First-principles data

Calculations on the (110) facet of CaYIr (space group #216) (7.1 Å film) with r2SCAN yield an ionization energy of 3.11 eV.
With PBEsol, we obtain for V₂TiGa₂ (space group #127) a density of states N(E) averaged over approximately EF ± 0.4 eV of 0.844 states/eV per atom and an ω_max(Γ) of the simulation cell of 351.8 cm⁻¹.